Simulation summary

- In3AlCd2Y6 [I4mm]: PBEsol elastic tensor component C33 81.94 GPa, elastic tensor component C44 55.00 GPa, polycrystalline Poisson's ratio ν (Hill average) 0.296, longitudinal sound velocity v_l (polycrystalline) 4.125 km s⁻¹, polycrystalline transverse sound velocity 2.219 km s⁻¹, Debye temperature Θ_D from the average sound velocity 252.5 K
- W3Ta [P4/nmm]: PBEsol elastic tensor component C33 483.4 GPa, elastic tensor component C44 128.1 GPa, polycrystalline Poisson's ratio ν (Hill average) 0.299, longitudinal sound velocity v_l (polycrystalline) 5.014 km s⁻¹, polycrystalline transverse sound velocity 2.685 km s⁻¹, Debye temperature Θ_D from the average sound velocity 353.6 K
- Mo2WTiSi8 [P4/mmm]: PBEsol elastic tensor component C33 447.3 GPa, elastic tensor component C44 202.8 GPa, polycrystalline Poisson's ratio ν (Hill average) 0.174, longitudinal sound velocity v_l (polycrystalline) 7.983 km s⁻¹, polycrystalline transverse sound velocity 5.014 km s⁻¹, Debye temperature Θ_D from the average sound velocity 691.5 K
- TiPtAg [P4/nmm]: PBEsol elastic tensor component C33 263.6 GPa, elastic tensor component C44 72.79 GPa, polycrystalline Poisson's ratio ν (Hill average) 0.366